trigonal CdBeNCl [P3m1], external pressure of 20 GPa by GW (G₀W₀@PBE) => computed band gap 1.39 eV
orthorhombic GaSc3N4 [Cmmm] by GGA-PBEsol => computed band gap 0.42 eV
trigonal ReSnSSe3 [P3m1] by LAK => electronic DOS in a window of about ±0.2 eV centered on the Fermi energy 0.386 states/eV per atom
trigonal V2NbTa3N6 [P321], -1.6% equibiaxial strain in (0001) by PET-OMat-S (machine-learned potential) => elastic strain energy 10.76 meV atom⁻¹, average in-plane stress (σ_xx + σ_yy)/2 (tensile > 0) -10.18 GPa
tetragonal SnCsCl2Br [P4/mmm], +2% equibiaxial strain in (001) by SCAN => volume 37.3 Å3/atom
CuSn4As3 [P-6m2] by PET-OMAD-S (machine-learned potential) => volume 22.8 Å3/atom
monoclinic GaSc4N5 [C2/m], -1% equibiaxial strain in (100) by DFT-LDA => computed E_g (direct) 1.137 eV
rhombohedral BeGeS3 [R3m], -2.4% equibiaxial strain in (0001) by DFT-LDA => computed E_g (direct) 0.878 eV
trigonal TaSiC2 [P3m1], +1.5% [0001] uniaxial strain by GGA-PBE => electronic DOS in a window of about ±0.4 eV centered on the Fermi energy 0.366 states/eV per atom, elastic strain energy 2.702 meV atom⁻¹, uniaxial stress σ (positive in tension) 4.664 GPa
GeAs2S2Te2 [Imm2], at 2 GPa by rVV10 => computed band gap 0.00 eV
In3GaAl3Sb7 [R3m] by MACE-MPA-0 (machine-learned potential) (remark: without LO-TO splitting) => ω_max(Γ) 283 cm⁻¹
GeBiInSe4, 2D slab by HSEsol (remark: doubtful) => IP 6.11 eV
rhombohedral Zn5S3Se2 [R3m], +2% [1-100] uniaxial strain by GGA-PBE => elastic strain energy 2.145 meV atom⁻¹, uniaxial stress σ (positive in tension) 1.627 GPa
wurtzite CdSe [P63mc], +1.5% uniaxial strain along [11-20] by GGA-PBE (remark: without LO-TO splitting) => ω_max(Γ) 174 cm⁻¹
trigonal PbAs2O6 [P-31m] by MACE-MPA-0 (machine-learned potential) => volume 13.3 Å3/atom
rutile nickel fluoride by GGA-PBEsol (remark: doubtful) => lattice constant a 4.566 Å, lattice parameter c 3.065 Å, D_calc 5.025 g/cm^3, mean nearest-neighbour distance 1.950 Å, shortest center-to-vertex distance in the Ni coordination polyhedron 1.950 Å, longest Ni–X distance (X = first-shell neighbor) 1.996 Å; vs experiment: a = 4.651, c = 3.084 Å (tetragonal), density 4.82 g/cm³ (rutile)